First-principles data

HSE06 hybrid DFT predicts that a nearest-neighbor Zn_Ga–V_As pair in GaAs (gallium arsenide) (charge +1, spin 1/2, about Cs symmetry, nucleus: As with 4 Ga at 2.45 to 2.47 Å, 2.46 Å from the atom with the most spin, mean of 2 alike) (remark: this charge is never the stable one) has a ⁷⁵As NQCC of 28.6 MHz, a η of 0.48, a Voronoi spin population of the atom of 0.039 electrons, a spin-up minus spin-down s occupation in the atom's PAW sphere of 0.002 electrons, a p-projected spin magnetization within the atom's PAW sphere of 0.016 electrons and a d-orbital spin population in the atom's PAW sphere of 0.001 electrons.
r2SCAN on HSE06 geometries predicts that a nearest-neighbor As_N–Zn_Ga pair in GaN (gallium nitride) (charge 0, spin 1/2, about Cs symmetry, nucleus: As with 3 Ga at 2.28 to 2.29 Å and 1 Zn at 2.37 Å, part of the defect and with the most spin) has a ⁷⁵As NQCC of 194 MHz and a Voronoi spin population of the atom of 0.434 electrons.